Relaxed structures from a DFT study of interstitial Be at the As core of the 90° Shockley partial in GaAs (F-43m)

They can include metastable forms and reference structures, such as a clean host or a free molecule. Learned potentials proposed many of the starting structures, and made any amorphous part.

The defect in the dipole's cell (As288BeGa288, charge +1, net moment 1 μB), relaxed in r2SCAN:
577
Lattice="19.6274 -19.6999 0.0151 21.968 19.6999 -0.0305 0 0 16.0337" pbc="T T T"
As 20.446 -16.826 0.018
Ga 22.734 -15.996 0.017
As 15.699 -13.522 0.013
As 22.628 -13.543 0.01
Ga 18.018 -12.703 0.016
As 10.985 -10.265 0.023
As 17.973 -10.245 0.01
Ga 20.291 -9.432 0.006
As 20.315 -6.974 0.004
Ga 22.63 -6.155 -0.002
Ga 29.461 -6.243 0.011
Ga 8.598 -6.131 0.019
Ga 15.698 -6.141 0.001
As 29.5 -3.813 -0.005
As 8.508 -3.67 0.022
As 36.194 -3.721 0.027
Ga 3.818 -2.875 0.019
Ga 18.177 -2.867 -0.001
As 18.514 -0.421 -0.002
Ga 1.134 0.418 0.026
Ga 35.917 0.398 -0.014
As 35.484 2.849 -0.013
As 21.141 2.875 -0.008
As 14.358 3.007 -0.007
Ga 30.634 3.543 0.036
Ga 23.477 3.705 -0.013
Ga 37.796 3.724 -0.008
Ga 16.643 3.764 -0.004
As 30.624 6.049 0.025
As 16.71 6.199 0.002
As 23.585 6.16 -0.007
Ga 32.948 6.944 -0.004
Ga 19.004 7.005 -0.006
Ga 25.918 6.963 -0.004
As 25.952 9.426 -0.003
As 19.021 9.453 0
Ga 14.425 10.236 0.022
Ga 28.279 10.241 0.008
Ga 21.321 10.27 -0.007
As 21.281 12.725 -0.006
As 28.252 12.709 -0.004
Ga 16.666 13.523 0.008
Ga 23.586 13.54 -0.01
As 23.48 15.996 -0.014
Ga 18.84 16.816 -0.003
Ga 31.772 -2.978 0.126
As 3.477 -0.42 0.076
Ga 7.908 0.411 0.07
As 14.389 12.681 0.059
As 31.538 -0.567 0.23
Ga 13.888 0.625 0.257
Ga 11.632 0.618 1.321
Be 32.964 0.453 1.497
Ga 12.174 -6.062 1.948
As 12.234 -3.577 1.86
Ga 24.297 0.421 1.923
As 10.973 2.938 1.902
Ga 8.711 7.018 1.948
As 17.003 -16.81 2.026
Ga 19.305 -15.982 2.025
As 19.182 -13.531 2.018
As 26.054 -13.503 1.991
Ga 14.505 -12.734 2.024
Ga 21.485 -12.715 2.013
As 14.474 -10.256 2.013
As 21.437 -10.262 2.009
As 28.312 -10.251 1.987
Ga 30.622 -9.491 1.999
Ga 9.819 -9.406 2.03
Ga 16.808 -9.429 2.017
Ga 23.736 -9.442 2.007
As 30.607 -7.064 1.999
As 16.835 -6.962 2.02
As 23.745 -6.993 2.005
As 9.828 -6.913 2.018
Ga 19.171 -6.151 2.011
Ga 26.046 -6.198 1.998
As 5.03 -3.681 2.031
As 19.29 -3.69 2.015
As 26.109 -3.747 1.995
Ga 28.411 -2.997 1.995
Ga 21.625 -2.859 1.997
Ga 35.067 -2.882 2.036
Ga 14.671 -2.816 1.981
As 28.512 -0.521 1.985
As 21.943 -0.41 1.98
As 34.845 -0.425 2.031
Ga 17.481 0.427 2.022
Ga 39.315 0.438 1.994
As 31.857 2.598 2.046
As 4.249 2.871 2.006
As 17.715 2.88 2
As 24.64 2.864 1.98
Ga 27.022 3.644 1.982
Ga 34.322 3.614 2.03
Ga 20.021 3.709 1.997
Ga 6.5 3.759 1.966
Ga 13.216 3.83 1.972
As 27.096 6.116 1.991
As 34.13 6.089 2.001
As 13.273 6.248 2
As 20.127 6.164 1.998
Ga 29.449 6.907 2.021
Ga 15.576 7.003 2.006
Ga 22.437 6.989 1.996
As 15.578 9.441 2.017
As 22.473 9.447 1.998
As 29.471 9.401 2.008
Ga 17.868 10.262 2.003
Ga 24.789 10.265 1.997
As 17.827 12.712 2.004
As 24.763 12.726 1.997
Ga 20.117 13.535 1.999
Ga 27.083 13.555 2.002
As 20.008 15.988 1.994
Ga 22.293 16.815 1.988
As 21.998 19.275 1.992
Ga 32.874 -6.208 2.086
Ga 7.348 -2.806 2.067
As 15.187 -0.401 2.06
Ga 4.657 0.425 2.07
As 32.82 -3.755 2.164
As 7.041 -0.35 2.207
Ga 30.724 0.268 2.462
As 11.755 -0.367 3.651
Ga 11.177 -2.762 3.917
Ga 9.864 3.811 3.933
As 9.853 6.24 3.944
As 20.453 -16.823 4.031
Ga 22.741 -15.992 4.027
As 15.708 -13.52 4.027
As 22.627 -13.543 4.018
Ga 18.025 -12.703 4.022
Ga 24.916 -12.721 4.009
As 10.983 -10.278 4.026
As 24.866 -10.277 4.008
As 17.979 -10.249 4.018
Ga 27.16 -9.481 3.996
Ga 13.306 -9.396 4.01
Ga 20.295 -9.436 4.014
As 20.316 -6.981 4.012
As 27.149 -7.049 4.001
As 13.319 -6.906 3.986
Ga 29.458 -6.34 4.003
Ga 22.626 -6.159 4.008
Ga 15.674 -6.113 4.022
Ga 8.672 -6.02 4.028
As 29.437 -3.926 3.992
As 22.728 -3.704 4.005
As 36.234 -3.725 4.016
As 15.766 -3.644 4.03
As 8.697 -3.51 4.033
Ga 3.793 -2.887 4.024
Ga 25.038 -2.892 4.002
Ga 18.145 -2.848 4.015
As 3.467 -0.428 4.026
As 25.244 -0.435 3.998
As 38.252 -0.412 4.014
Ga 1.15 0.424 4.013
Ga 20.843 0.428 4.014
Ga 27.52 0.395 3.98
Ga 35.95 0.452 3.983
As 28.167 2.792 4.008
As 14.29 2.882 3.958
As 21.15 2.877 3.997
As 7.583 2.996 3.993
Ga 16.585 3.7 3.999
Ga 23.487 3.702 3.986
Ga 37.815 3.731 4.008
As 30.625 6.012 4.027
As 16.682 6.154 4.006
As 23.596 6.163 3.993
Ga 32.951 6.927 4.013
Ga 12.143 7.029 4.001
Ga 18.982 6.977 4.001
Ga 25.929 6.977 3.988
As 19.009 9.43 4.002
As 25.972 9.447 3.995
As 12.133 9.455 4.004
Ga 14.434 10.235 4.02
Ga 21.309 10.256 4.002
Ga 28.306 10.278 4.001
As 14.411 12.672 4.043
As 21.273 12.711 4.002
As 28.309 12.766 3.998
Ga 16.685 13.521 4.01
Ga 23.576 13.529 3.999
As 23.462 15.985 3.995
Ga 18.87 16.824 4.004
As 18.495 -0.403 4.067
Ga 14.054 0.413 4.051
As 35.501 2.876 4.051
Ga 30.642 3.495 4.093
Ga 31.647 -3.04 4.203
Ga 8.069 0.609 4.281
As 31.108 -0.651 4.775
Ga 10.322 0.608 5.343
As 28.808 -0.644 5.775
As 34.841 -0.459 5.937
As 10.95 2.929 5.912
As 17 -16.817 6.05
Ga 19.302 -15.986 6.04
As 19.179 -13.533 6.031
As 26.052 -13.503 6.027
Ga 14.525 -12.695 6.028
Ga 21.483 -12.718 6.026
As 21.435 -10.264 6.021
As 28.312 -10.256 6
As 14.489 -10.231 6.012
Ga 30.613 -9.477 6.025
Ga 9.819 -9.409 6.027
Ga 16.819 -9.421 6.02
Ga 23.735 -9.444 6.011
As 16.846 -6.962 6.013
As 23.746 -6.996 6.012
As 30.605 -7.048 6.029
As 9.827 -6.916 6.029
Ga 19.177 -6.151 6.015
Ga 26.05 -6.212 6.008
Ga 12.17 -6.062 6.01
As 26.103 -3.767 6.008
As 5.006 -3.709 6.02
As 19.293 -3.695 6.01
As 12.222 -3.572 6.006
Ga 28.402 -3.048 5.982
Ga 21.624 -2.865 6.011
Ga 35.094 -2.924 6.015
Ga 7.313 -2.828 6.018
As 21.926 -0.415 6.023
Ga 24.231 0.444 6.015
Ga 39.357 0.435 6.008
As 4.244 2.879 6.019
As 17.694 2.875 6.008
As 24.619 2.88 5.998
Ga 13.239 3.728 5.97
Ga 20.013 3.699 6
Ga 26.988 3.693 5.985
Ga 6.507 3.759 6.023
As 27.081 6.149 5.998
As 13.262 6.174 5.988
As 20.122 6.157 6.004
As 34.17 6.159 6.019
Ga 29.438 6.921 6.012
Ga 8.715 7.007 5.965
Ga 15.556 6.982 6.008
Ga 22.436 6.979 5.998
As 15.571 9.426 6.021
As 22.469 9.437 6.003
As 29.467 9.411 6.002
Ga 17.867 10.243 6.005
Ga 24.786 10.25 6
As 17.835 12.69 6.003
As 24.754 12.71 6
Ga 20.121 13.53 6.009
Ga 27.071 13.533 5.996
As 20.019 15.985 6.008
Ga 22.303 16.82 6.007
As 22.052 19.285 6.012
Ga 32.898 -6.27 6.072
As 32.871 -3.835 6.131
Ga 14.63 -2.786 6.057
As 6.776 -0.412 6.101
Ga 4.49 0.422 6.059
Ga 17.315 0.431 6.068
As 31.953 2.809 6.133
Ga 34.279 3.704 6.053
As 14.922 -0.334 6.196
Ga 32.598 0.436 6.41
As 10.199 -0.395 7.658
Ga 10.82 -2.789 7.918
As 25.457 -0.422 7.929
Ga 27.843 0.415 7.879
Ga 35.936 0.379 7.93
Ga 9.879 3.777 7.93
As 20.457 -16.825 8.046
Ga 22.742 -15.991 8.039
As 15.691 -13.528 8.036
As 22.635 -13.536 8.029
Ga 18.012 -12.706 8.035
Ga 24.915 -12.677 8.019
As 10.982 -10.257 8.039
As 17.972 -10.247 8.029
As 24.882 -10.235 8.017
Ga 13.314 -9.418 8.019
Ga 20.291 -9.432 8.024
Ga 27.185 -9.438 8.004
As 20.316 -6.974 8.023
As 27.198 -6.992 8.012
As 13.349 -6.944 7.994
Ga 22.632 -6.154 8.017
Ga 29.503 -6.207 8.027
Ga 8.597 -6.129 8.033
Ga 15.696 -6.141 8.02
As 29.557 -3.751 8.016
As 36.229 -3.78 8.01
As 8.507 -3.669 8.037
As 15.815 -3.683 8.015
As 22.742 -3.693 8.015
Ga 3.822 -2.879 8.041
Ga 18.171 -2.866 8.02
Ga 25.06 -2.867 8.004
As 18.502 -0.419 8.021
As 38.245 -0.431 7.998
Ga 20.818 0.434 8.01
As 28.182 2.848 7.966
As 35.468 2.824 8.037
As 7.636 2.883 8.004
As 21.138 2.88 8.009
As 14.358 3.006 8.008
Ga 23.474 3.713 8.002
Ga 37.778 3.716 8.023
Ga 16.642 3.765 8.01
As 30.609 6.093 8.027
As 9.846 6.209 7.963
As 16.709 6.201 8.014
As 23.583 6.166 8.008
Ga 12.143 6.986 7.991
Ga 19.004 7.006 8.01
Ga 25.916 6.969 8.008
Ga 32.945 6.956 8.018
As 12.136 9.415 7.998
As 25.95 9.43 8.009
As 19.02 9.453 8.015
Ga 14.431 10.217 8.031
Ga 28.28 10.238 8.01
Ga 21.321 10.266 8.011
As 21.283 12.72 8.014
As 28.252 12.707 8.005
Ga 16.688 13.479 8.008
Ga 23.588 13.536 8.01
As 23.484 15.992 8.011
Ga 18.856 16.803 8.01
As 3.492 -0.423 8.109
Ga 1.158 0.42 8.074
Ga 7.909 0.41 8.085
Ga 30.588 3.611 8.068
As 14.403 12.655 8.065
Ga 31.87 -3.017 8.194
Ga 13.889 0.625 8.273
As 32.439 -0.63 8.691
Ga 11.632 0.617 9.337
As 34.705 -0.605 9.803
As 12.232 -3.572 9.877
As 28.747 -0.48 9.921
Ga 24.302 0.428 9.948
As 10.973 2.937 9.918
As 17.001 -16.816 10.044
Ga 19.304 -15.982 10.045
As 19.18 -13.531 10.035
As 26.053 -13.505 10.008
Ga 14.479 -12.743 10.038
Ga 21.484 -12.712 10.03
As 14.468 -10.262 10.029
As 21.441 -10.258 10.025
As 28.308 -10.259 10.004
Ga 30.616 -9.509 10.013
Ga 9.818 -9.395 10.044
Ga 16.802 -9.432 10.034
Ga 23.742 -9.433 10.023
As 30.603 -7.084 10.016
As 16.834 -6.964 10.037
As 23.761 -6.982 10.019
As 9.828 -6.905 10.034
Ga 19.169 -6.152 10.028
Ga 26.066 -6.177 10.011
Ga 12.174 -6.057 9.965
As 19.289 -3.69 10.032
As 26.15 -3.721 10.004
Ga 35.102 -3.023 10.029
Ga 21.624 -2.856 10.015
Ga 28.454 -2.94 10.01
Ga 14.669 -2.814 10
As 21.946 -0.407 9.998
Ga 17.475 0.433 10.045
Ga 39.283 0.429 10.02
As 4.254 2.869 10.027
As 17.714 2.886 10.018
As 24.632 2.872 9.995
Ga 34.164 3.571 10.024
Ga 20.021 3.714 10.017
Ga 27.006 3.665 10.001
Ga 6.503 3.757 9.983
Ga 13.217 3.828 9.989
As 27.09 6.133 10.007
As 34.109 6.071 10.013
As 13.274 6.244 10.016
As 20.126 6.169 10.017
Ga 29.436 6.942 10.035
Ga 8.709 7.012 9.964
Ga 15.577 6.998 10.022
Ga 22.438 6.991 10.016
As 15.58 9.433 10.034
As 22.473 9.447 10.018
As 29.465 9.425 10.02
Ga 17.869 10.255 10.024
Ga 24.791 10.263 10.016
As 17.826 12.703 10.029
As 24.764 12.723 10.017
Ga 20.116 13.528 10.019
Ga 27.085 13.548 10.018
As 20.006 15.981 10.017
Ga 22.29 16.813 10.011
As 21.977 19.272 10.02
Ga 32.888 -6.306 10.113
As 5.032 -3.687 10.051
Ga 7.35 -2.809 10.085
As 15.182 -0.398 10.081
Ga 4.667 0.424 10.097
As 31.709 2.765 10.109
As 32.854 -3.879 10.214
As 7.049 -0.352 10.227
Ga 30.998 0.393 10.365
As 11.752 -0.366 11.671
Ga 11.176 -2.762 11.936
Ga 27.633 0.39 11.899
Ga 9.867 3.808 11.95
As 20.456 -16.826 12.045
Ga 22.743 -15.992 12.043
As 15.686 -13.541 12.036
As 22.626 -13.543 12.034
Ga 18.009 -12.716 12.036
Ga 24.915 -12.721 12.026
As 10.984 -10.263 12.041
As 17.973 -10.258 12.032
As 24.865 -10.277 12.024
Ga 27.159 -9.48 12.012
Ga 13.306 -9.389 12.024
Ga 20.291 -9.44 12.028
As 20.319 -6.982 12.025
As 27.15 -7.048 12.015
As 13.321 -6.9 12.003
Ga 29.459 -6.338 12.016
Ga 22.631 -6.155 12.019
Ga 15.676 -6.11 12.038
Ga 8.673 -6.021 12.047
As 29.447 -3.925 11.998
As 22.742 -3.699 12.013
As 15.767 -3.642 12.047
Ga 3.792 -2.89 12.043
Ga 25.055 -2.878 12.003
Ga 18.146 -2.846 12.032
As 3.461 -0.432 12.044
As 25.327 -0.425 11.982
As 38.082 -0.428 11.965
Ga 1.139 0.419 12.031
Ga 20.848 0.43 12.031
Ga 35.693 0.41 11.974
As 28.149 2.817 12.021
As 14.291 2.884 11.977
As 21.151 2.879 12.016
As 35.433 2.858 12.014
As 7.585 2.993 12.01
Ga 16.585 3.703 12.019
Ga 23.489 3.704 12.008
Ga 37.77 3.703 12.003
As 9.852 6.235 11.961
As 16.682 6.156 12.027
As 23.598 6.164 12.014
Ga 32.946 6.947 12.019
Ga 12.142 7.023 12.018
Ga 18.981 6.98 12.023
Ga 25.931 6.978 12.013
As 12.13 9.446 12.021
As 19.006 9.434 12.029
As 25.973 9.448 12.016
Ga 14.437 10.206 12.048
Ga 21.309 10.256 12.023
Ga 28.305 10.28 12.025
As 21.27 12.711 12.025
As 28.31 12.767 12.019
Ga 16.678 13.502 12.041
Ga 23.575 13.527 12.019
As 23.46 15.982 12.016
Ga 18.845 16.819 12.015
As 36.22 -3.746 12.066
As 8.698 -3.511 12.052
As 18.497 -0.4 12.084
Ga 14.052 0.416 12.072
Ga 30.562 3.628 12.087
As 30.599 6.104 12.063
As 14.414 12.634 12.086
Ga 31.662 -3.047 12.199
Ga 8.072 0.607 12.298
As 31.123 -0.641 12.63
Ga 10.326 0.609 13.369
As 28.843 -0.643 13.745
As 10.951 2.931 13.932
As 16.982 -16.82 14.039
Ga 19.291 -15.993 14.044
As 19.171 -13.539 14.043
As 26.05 -13.506 14.042
Ga 14.525 -12.693 14.039
Ga 21.477 -12.722 14.04
As 21.431 -10.267 14.035
As 28.308 -10.261 14.016
As 14.49 -10.229 14.025
Ga 30.609 -9.482 14.039
Ga 9.82 -9.407 14.049
Ga 16.821 -9.42 14.034
Ga 23.731 -9.446 14.026
As 30.59 -7.056 14.047
As 16.849 -6.961 14.027
As 23.743 -6.997 14.025
As 9.829 -6.915 14.048
Ga 26.047 -6.208 14.02
Ga 12.172 -6.061 14.027
Ga 19.181 -6.15 14.028
As 26.105 -3.761 14.013
As 5.007 -3.711 14.038
As 19.3 -3.693 14.022
As 12.224 -3.571 14.024
Ga 28.409 -3.049 13.989
Ga 21.634 -2.864 14.019
Ga 7.315 -2.83 14.036
As 34.749 -0.452 14.037
As 21.957 -0.416 14.025
Ga 24.276 0.433 14.003
Ga 39.257 0.423 13.978
As 4.245 2.878 14.034
As 17.695 2.875 14.026
As 24.624 2.875 14.019
Ga 13.24 3.73 13.99
Ga 20.015 3.698 14.018
Ga 26.989 3.684 14.007
Ga 34.261 3.715 14.038
Ga 6.508 3.757 14.04
As 27.084 6.145 14.024
As 13.262 6.176 14.008
As 20.123 6.157 14.023
As 34.171 6.168 14.023
Ga 8.713 7.004 13.981
Ga 15.557 6.98 14.033
Ga 22.437 6.978 14.018
As 22.47 9.436 14.023
As 29.464 9.424 14.039
Ga 24.788 10.249 14.021
Ga 17.862 10.251 14.034
As 17.824 12.703 14.044
As 24.755 12.709 14.019
Ga 20.112 13.538 14.027
Ga 27.072 13.532 14.016
As 20.001 15.995 14.024
Ga 22.288 16.823 14.019
As 21.986 19.284 14
Ga 32.881 -6.274 14.092
Ga 35.048 -2.917 14.053
Ga 14.632 -2.785 14.074
As 6.779 -0.413 14.118
Ga 4.492 0.421 14.07
Ga 17.317 0.431 14.085
As 31.93 2.867 14.073
Ga 29.433 6.942 14.061
As 15.571 9.422 14.054
As 32.836 -3.842 14.152
As 14.923 -0.332 14.214
Ga 32.487 0.49 14.28
As 10.197 -0.397 15.68
Ga 10.82 -2.79 15.937
As 25.465 -0.43 15.943
Ga 27.87 0.397 15.861
Ga 9.879 3.78 15.949
Ga 24.908 -12.687 16.035
As 24.869 -10.249 16.032
Ga 27.17 -9.457 16.02
Ga 13.316 -9.421 16.033
As 27.165 -7.019 16.028
As 13.351 -6.947 16.011
As 15.819 -3.684 16.03
As 22.741 -3.695 16.028
Ga 25.058 -2.872 16.013
As 38.23 -0.421 16.016
Ga 20.835 0.428 16.012
As 28.208 2.829 15.986
As 7.636 2.884 16.021
As 9.846 6.212 15.98
Ga 12.143 6.993 16.009
As 12.134 9.423 16.017
